Computed values

1. BaAl2O4 (P212121), (101) surface, ending in Ba4O4 over O, from the bulk band edges: r²SCAN EA 0.37 eV
2. (010) Gd₂WO₆ surface (No. 19), Gd-terminated, with O beneath, from the bulk band edges: HSE EA 2.82 eV
3. Ag3PdF7 (Cm), (110) surface, ending in F over Ag, from the bulk band edges: r²SCAN EA 6.73 eV
4. RhVO4 (Cmcm), (001) surface, ending in half a plane of Rh over O, from the bulk band edges: r²SCAN EA 4.91 eV